Computed values

Formula	Case	Functional	Remark	Result
bare W(110)	reaction CH3S* → CH3* + S* at a full inhibitor layer of methanethiol (bound by MeSH → CH3S* + ½ H2; 8.1 per nm²), 1.48 nm² cell	optB88-vdW//r²SCAN+rVV10	r2SCAN+rVV10 missed its lab check on layers' densities and losses; a higher saddle may lie on the way; other bonds change too	activation barrier 0.92 eV
clean Si(001)-2×1, strained by −1.5% in its plane	reaction Sn (adatom) + Si (top layer) → Sn (top layer) + Si (adatom) (an adatom's exchange into the top layer), 2.29 nm² cell	rev-vdW-DF2//r²SCAN+rVV10	not checked against measurements; a bare dimer is flat rather than buckled in some state; a spin crossing wasn't calculated; its electronic state is in doubt	activation barrier (from an intermediate) 1.07 eV; reverse barrier 0.98 eV; overall barrier (largest rise from any state to a later one) 1.23 eV
In0.25Ga0.75N(0001) with adsorbed H	reaction Mg(C5H5)2(g) + H* → MgC5H5* + C5H6(g) (exchange with a surface group; the molecule's C atom bonds to the surface group's H atom, and the rest of the molecule stays on the surface) at a surface Ga atom, three out of four top-layer atoms carry H, 1.11 nm² simulation cell	RPBE//r²SCAN+rVV10	not checked against measurements; one random arrangement of the alloy	activation barrier (from an intermediate) 1.19 eV; transition-state energy (relative to the separated reactants) 1.71 eV; reverse barrier (from an intermediate) 0.13 eV; overall barrier (largest rise from any state to a later one, desorption included) 1.71 eV
hydrogen-passivated silicon (001) 2×1 surface at −3.0% strain parallel to the surface	reaction H* + H* → H2(g) (recombinative desorption) at neighbouring atoms of two dimers in one row (Si-H and Si-H), 2.22 nm² surface cell	r²SCAN+rVV10	this method missed its lab check on barriers	activation barrier 2.34 eV; reverse barrier (from the adsorbed products) 0.03 eV; overall barrier (largest rise from any state to a later one, desorption included) 2.35 eV